First-principles data

[r2SCAN+U+rVV10 and HSE06] orthorhombic KFeCl4 [Pnna]: highest infrared-active longitudinal optical mode frequency = 408 cm⁻¹